Simulation summary

At the DFT-r2SCAN level, fcc Ag shows a mean density of states in a window of roughly ±0.2 eV centred on EF of 0.250 states/eV per atom and an average Fermi velocity of 14.97 10⁵ m/s.
At the WC level, D022 Al₃Ti (under uniaxial strain of -0.8% in the [110] direction) shows a mean density of states in a window of roughly ±0.2 eV centred on EF of 0.435 states/eV per atom and an average Fermi velocity of 4.626 10⁵ m/s.
At the revPBE level, TaTi₂HfSi₄ (Pmmm) shows a mean density of states in a window of roughly ±0.2 eV centred on EF of 0.570 states/eV per atom.
According to DFT-PBE, Ni3Al4 (C2/m) (+1.2% biaxial strain in the (100) plane) has a mean density of states in a window of roughly ±0.2 eV centred on EF of 0.503 states/eV per atom.
According to DFT-PBE, Al₄CuRu (I422) (under uniaxial strain of -0.5% in the [110] direction) has a mean density of states in a window of roughly ±0.2 eV centred on EF of 0.512 states/eV per atom, an elastic strain energy of 0.169 meV atom⁻¹ and a longitudinal stress in uniaxial tension (+) or compression (−) of -0.691 GPa.
At the rSCAN level, Ti₂Hf₂CN₃ (Pmm2) shows a mean density of states in a window of roughly ±0.2 eV centred on EF of 0.364 states/eV per atom.
At the DFT (LDA) level, AlAg (P6̄m2) shows a mean density of states in a window of roughly ±0.2 eV centred on EF of 0.236 states/eV per atom and an average Fermi velocity of 9.869 10⁵ m/s.
At the DFT-PBEsol level, Al₅CuMoTa (P4/mmm) (-2% biaxial strain parallel to (001)) shows a mean density of states in a window of roughly ±0.2 eV centred on EF of 0.336 states/eV per atom, an elastic strain energy of 13.52 meV atom⁻¹ and an average of the two in-plane principal stresses (tension taken as positive) of -7.629 GPa.
At the DFT-PBEsol level, Mo6PtAl (Pm-3) (+0.8% biaxial strain in the (110) plane) (remark: doubtful) shows a mean density of states in a window of roughly ±0.2 eV centred on EF of 0.611 states/eV per atom.
According to DFT-PBEsol, Fe (Fm3̄m) has a mean density of states in a window of roughly ±0.2 eV centred on EF of 1.645 states/eV per atom, an average Fermi velocity of 3.737 10⁵ m/s and a spin polarization near EF of -8.36 %.
According to DFT (LDA), Mg2PtCd (P63/mmc) has a mean density of states in a window of roughly ±0.2 eV centred on EF of 0.451 states/eV per atom.
At the DFT-PBE level, bcc Ca shows a mean density of states in a window of roughly ±0.2 eV centred on EF of 1.585 states/eV per atom, an average Fermi velocity of 3.164 10⁵ m/s, an elastic stiffness coefficient c11 of 13.80 GPa, an elastic stiffness coefficient c12 of 17.63 GPa and an elastic stiffness coefficient c44 of 11.89 GPa.
According to DFT-PBE, Ni3Sn2Sb2 (C2/m) has a mean density of states in a window of roughly ±0.2 eV centred on EF of 0.423 states/eV per atom.
According to rev-vdW-DF2, ordered Zr₀.₅Ti₀.₅S₁.₅Se₀.₅ (P3m1) (under uniaxial strain of -1% in the [112̄0] direction) has a mean density of states in a window of roughly ±0.2 eV centred on EF of 0.200 states/eV per atom, an elastic strain energy of 0.892 meV atom⁻¹ and a longitudinal stress in uniaxial tension (+) or compression (−) of -1.180 GPa.
At the DFT (LDA) level, WMo2CrN4 (P-3m1) shows a mean density of states in a window of roughly ±0.2 eV centred on EF of 0.469 states/eV per atom.
At the PW91 level, WP2 (Cmc21) (-1.2% uniaxial strain along [100]) shows a mean density of states in a window of roughly ±0.2 eV centred on EF of 0.168 states/eV per atom.
According to DFT-PBEsol, MoW (Cmm2) has a mean density of states in a window of roughly ±0.2 eV centred on EF of 0.548 states/eV per atom.
According to DFT-PBE, NiPt₂TiSi₄ (Pm) (-1% biaxial strain parallel to (010)) has a mean density of states in a window of roughly ±0.2 eV centred on EF of 0.559 states/eV per atom, an elastic strain energy of 1.623 meV atom⁻¹ and an average of the two in-plane principal stresses (tension taken as positive) of -1.904 GPa.
According to DFT-r2SCAN, ScLu₃S₄ (Pm3̄m) (remark: doubtful) has a mean density of states in a window of roughly ±0.2 eV centred on EF of 0.407 states/eV per atom.
At the DFT-PBE level, SnCd₃Te₄ (P4/mmm) (lattice parameters set to Pb₃SnTe₄ values) (remark: doubtful) shows a mean density of states in a window of roughly ±0.2 eV centred on EF of 0.337 states/eV per atom.
According to DFT-PBEsol, Sn₂SiGe₃ (P3m1) ((0001) plane strained biaxially by +2%, remaining dimensions unchanged) has a mean density of states in a window of roughly ±0.2 eV centred on EF of 0.064 states/eV per atom, an elastic strain energy of 8.710 meV atom⁻¹ and an average of the two in-plane principal stresses (tension taken as positive) of 2.682 GPa.
According to WC, C15 V₂Ta (lattice parameters set to HfV₂ values) has a mean density of states in a window of roughly ±0.2 eV centred on EF of 1.435 states/eV per atom.
At the rSCAN level, NbRu2Mn (Fm-3m) shows a mean density of states in a window of roughly ±0.2 eV centred on EF of 0.674 states/eV per atom, an average Fermi velocity of 3.742 10⁵ m/s, a spin polarization near EF of 69.89 % and a highest spin magnetic moment among all atomic sites of 3.690 Bohr magnetons.
According to DFT (LDA), fcc Cu has a mean density of states in a window of roughly ±0.2 eV centred on EF of 0.306 states/eV per atom and an average Fermi velocity of 10.83 10⁵ m/s.